| Compound | Symmetry | Functional | Remark | Result |
|---|---|---|---|---|
| UGeN | Cmcm | GGA-PBE | - | net magnetization 0.38 μB per atom |
| Co9S8 | Fm-3m | r²SCAN | the magnetic order is undecided | maximum atomic magnetic moment μ_max 0.23 Bohr magnetons; magnetic polarization J 0.00 T; absolute spin polarisation at the Fermi level 0.0 %; min(E_non-FM) − E_FM 0.0 meV per magnetic atom |